## (100)-oriented NbSn2 surface (space group I4/mmm), film thickness 9.1 Å
AM05 results
density of states within about 0.2 eV of the Fermi level: 0.831 states/eV per atom